Q: What does DFT (r2SCAN) give for orthorhombic YNiAl2 in Pnma?
A: The Y 4d PDOS per atom integrated over occupied states is 2.2, the band center ε_4d − EF of occupied Y states is -2.21 eV, the Ni 3d PDOS per atom integrated over occupied states is 8.9, the band center ε_3d − EF of occupied Ni states is -2.23 eV, the Al 3p PDOS per atom integrated over occupied states is 2.3 and the band center ε_3p − EF of occupied Al states is -2.91 eV.

Task: estimate the DFT (r2SCAN) result for tetragonal WMo2Cr in P4/mmm.
Answer: W 5d PDOS per atom integrated over occupied states 4.8, band center ε_5d − EF of occupied W states -3.07 eV, Mo 4d PDOS per atom integrated over occupied states 5.2, band center ε_4d − EF of occupied Mo states -2.96 eV, Cr 3d PDOS per atom integrated over occupied states 5.1 and band center ε_3d − EF of occupied Cr states -2.27 eV

Task: estimate the r²SCAN+rVV10 result for C10H12N2 in P21/c.
Answer: C 2p PDOS per atom integrated over occupied states 2.9, normalized first moment of the occupied C 2p projected density of states about the VBM -4.94 eV, H 1s PDOS per atom integrated over occupied states 0.7, normalized first moment of the occupied H 1s projected density of states about the VBM -6.60 eV, N 2p PDOS per atom integrated over occupied states 3.5 and normalized first moment of the occupied N 2p projected density of states about the VBM -6.25 eV

Q: What does DFT (r2SCAN) give for orthorhombic Mg2GaSn2 in Cmc21?
A: The Ga 4s PDOS per atom integrated over occupied states is 1.6, the band center ε_4s − EF of occupied Ga states is -5.25 eV, the Ga 4p PDOS per atom integrated over occupied states is 2.2, the band center ε_4p − EF of occupied Ga states is -3.49 eV, the Sn 5s PDOS per atom integrated over occupied states is 1.6 and the band center ε_5s − EF of occupied Sn states is -7.02 eV.

Task: estimate the r²SCAN+rVV10 result for TlSb(CO3)2 in C2/c.
Answer: Tl 6s PDOS per atom integrated over occupied states 1.9, normalized first moment of the occupied Tl 6s projected density of states about the VBM -2.61 eV, Tl 6p PDOS per atom integrated over occupied states 0.5, normalized first moment of the occupied Tl 6p projected density of states about the VBM -3.51 eV, Sb 5s PDOS per atom integrated over occupied states 1.7 and normalized first moment of the occupied Sb 5s projected density of states about the VBM -6.10 eV

Task: estimate the DFT (r2SCAN) result for tetragonal NiSn2Te2F2 in P-4m2.
Answer: Te 5s PDOS per atom integrated over occupied states 1.8, band center ε_5s − EF of occupied Te states -11.51 eV, Te 5p PDOS per atom integrated over occupied states 4.4, band center ε_5p − EF of occupied Te states -3.00 eV, F 2p PDOS per atom integrated over occupied states 5.6 and band center ε_2p − EF of occupied F states -5.95 eV

Q: What does DFT (r2SCAN) give for orthorhombic Mg2Pd3Sn in Cmmm?
A: The Pd 4d PDOS per atom integrated over occupied states is 9.6, the band center ε_4d − EF of occupied Pd states is -3.30 eV, the Sn 5s PDOS per atom integrated over occupied states is 1.4, the band center ε_5s − EF of occupied Sn states is -8.21 eV, the Sn 5p PDOS per atom integrated over occupied states is 3.0 and the band center ε_5p − EF of occupied Sn states is -3.83 eV.

Task: estimate the DFT (r2SCAN) result for orthorhombic Sc2Co3Ge4 in Cmce.
Answer: Sc 3d PDOS per atom integrated over occupied states 2.0, band center ε_3d − EF of occupied Sc states -2.27 eV, Co 3d PDOS per atom integrated over occupied states 8.0, band center ε_3d − EF of occupied Co states -1.83 eV, Ge 4s PDOS per atom integrated over occupied states 1.4 and band center ε_4s − EF of occupied Ge states -9.14 eV

Q: What does r²SCAN+U give for trigonal PbNiMo2O8 in P-3m1?
A: The Mo 4d PDOS per atom integrated over occupied states is 3.4, the normalized first moment of the occupied Mo 4d projected density of states about the VBM is -3.85 eV, the O 2p PDOS per atom integrated over occupied states is 4.8 and the normalized first moment of the occupied O 2p projected density of states about the VBM is -2.32 eV.

Q: What does DFT (r2SCAN) give for Nd10Au3As8O10 in I4/m?
A: The As 4p PDOS per atom integrated over occupied states is 3.6, the band center ε_4p − EF of occupied As states is -3.06 eV, the O 2p PDOS per atom integrated over occupied states is 4.8 and the band center ε_2p − EF of occupied O states is -4.54 eV.

Task: estimate the DFT (r2SCAN) result for tetragonal NbCoRu2 in P4/mmm.
Answer: Nb 4d PDOS per atom integrated over occupied states 4.2, band center ε_4d − EF of occupied Nb states -3.02 eV, Co 3d PDOS per atom integrated over occupied states 7.7, band center ε_3d − EF of occupied Co states -2.22 eV, Ru 4d PDOS per atom integrated over occupied states 7.3 and band center ε_4d − EF of occupied Ru states -2.77 eV

Q: What does r²SCAN+rVV10 give for trigonal EuTc2O8 in P-3m1?
A: The O 2p PDOS per atom integrated over occupied states is 4.6 and the band center ε_2p − EF of occupied O states is -5.04 eV.